[PBEsol ΔSCF on r²SCAN+rVV10 geometries] hydroxyl-covered monoclinic HfO2(-111) with OH densities of 2.3 nm⁻² (terminal) and 2.3 nm⁻² (bridging), C atom (bonded to 3 H and N; one of 4 alike) of intact adsorbed Mo(NtBu)2(NMe2)2, coverage 0.57 per nm² (remark: its lab check passed, but had no case like this): EB(C 1s) (adsorbate-free surface E_vac = 0, calibrated to one experimental line) = 289.84 eV
[rev-vdW-DF2] elementary step N2O* → N2* + O* on CO-covered Rh(111) with 9.9 preadsorbed CO per nm², 1.01 nm² cell (remark: this method missed its lab check on clean surfaces' barriers; the saddle is mainly another motion than the bond's breaking): barrier height from the adsorbed reactant to the transition state = 0.91 eV, ETS − E(separately adsorbed products) = 2.65 eV, ETS relative to the gas-phase reactant = 0.36 eV, coverage-induced shift of the transition-state energy from its clean-surface value, both relative to the gas phase = 0.76 eV